Calculated properties

formula, space group, case, experiment, functional, remark, CBM effective mass [mₑ]
indium disilicate, "P2_1/m, No. 11", -0.75% uniaxial strain along [100], -, r2SCAN, -, 0.35
MgZrCoIn, "F-43m, No. 216", on the lattice of MgZrIrIn, -, r2SCAN, -, 1.38
Fr2NiH4, I4/mmm, -, -, HSE06, -, 0.53
Tl3SeO4F, I4/mcm, +1.2% uniaxial strain along [001], -, r2SCAN, -, 0.51
AlB4N5, Imm2, -, -, r2SCAN, doubtful, 0.40
MgGeO2, "I4mm, No. 107", -, -, rev-vdW-DF2, -, 0.69
KTaI6, "C2/m, No. 12", -, -, MGGAC, doubtful, 1.03
Cs2InBr5, P4/mmm, on the lattice of Cs2InCl5, -, r2SCAN, -, 0.43
ordered Ga0.25Al0.75N, "C2/m, No. 12", -, -, WC, -, 0.39
NaFeClBr3, "P1, No. 1", -, -, PBEsol, doubtful, 8.11
B2PAs, I-42d, -0.8% uniaxial strain along [001], -, GFN1-xTB (tight binding), -, 0.39
C28H22O2S4, "P2_1/c, No. 14", at 2 GPa, -, SCC-DFTB+LJ (tight binding), -, 3.67
Ag2MnSeO6, "R3, No. 146", -, -, LAK, -, 0.50
C10H8N2, P21/c, "+3% uniaxial strain along [001], other dimensions held", -, rVV10, -, 4.27
LiLu2NbO6, "P2_1/c, No. 14", -1.6% biaxial strain in the (010) plane, -, HISS+SOC, -, 1.20
thallium gallium telluride, "Ama2, No. 40", -, -, r2SCAN, -, 0.38
C8H10, P21/c, at 2 GPa, -, rVV10, -, 1.83
potassium hexafluorotantalate, "R-3m, No. 166", -, -, r2SCAN, doubtful, 6.26
LiCd2AlTe4, I-42m, -, -, HSE06, -, 0.16
ordered Hf0.5Zr0.5Si2C3, "Cm, No. 8", +1% biaxial strain in the (001) plane, -, PBEsol, -, 0.32
Kr, Fm-3m, at 4 GPa, "Kr (solid, Fm-3m) at ambient pressure: electron mass = 0.5 m_e (from Wannier series of methyl iodide impurity, impurity absorption spectra)", HSE06+D3, -, 0.38
Sr2MgH6, "P-3m1, No. 164", -1% uniaxial strain along [11-20], -, PBEsol, doubtful, 0.40
LiMgAsO4, I-4, -, -, HSE06, -, 0.49
LaGaB2O6, "R-3, No. 148", on the lattice of YGaB2O6, -, PBEsol, -, 1.30